DFT results

With RPBE at r²SCAN's lattice, we obtain for O on N's site in wurtzite GaN (P63mc) (charge +1, C3v symmetry) a mean distance from O to 4 Ga neighbours (for the defect's O) of 2.033 Å.